Calculated properties

Q: What does r2SCAN meta-GGA give for AlN in P6₃mc (WZ, (11-22)[-1-123] shear loading, other σij = 0)?
A: The elastic strain energy per atom at a shear strain of 21% is 179.8 meV/atom, the elastic strain energy per atom at a shear strain of 24.5% is 232.3 meV/atom, the elastic strain energy per atom at a shear strain of 26.2% is 258.7 meV/atom and the elastic strain energy per atom at a shear strain of 28% is 284.5 meV/atom.